First-principles data

- SrNiH6 (R-3m): r2SCAN (remark: the crystal is unstable) ΔE for H2 release -0.67 eV per molecule
- K2LiRuH6 (P-3m1): r2SCAN (remark: the crystal is unstable) ΔE for H2 release 0.38 eV per molecule
- NaFeAlH6 (P312): r2SCAN ΔE for H2 release 0.28 eV per molecule, first-step weight loss due to H2 release 3.60 %
- KAlH4 (P4/mmm): r2SCAN (remark: the crystal is unstable) ΔE for H2 release 0.20 eV per molecule